First-principles data

| Crystal | System | Method | Remark | Segregation energy of the interstitial solute to the free surface, referenced to an interstitial site in bulk Mo, most favourable site on either fracture surface (negative favours segregation) [eV] |
|---|---|---|---|---|
| N at a Σ = 13 (510)[001] symmetric tilt GB in body-centred cubic Mo | solute coverage of one atom per 0.76 nm² | r2SCAN meta-GGA | not checked against measurements | -2.98 |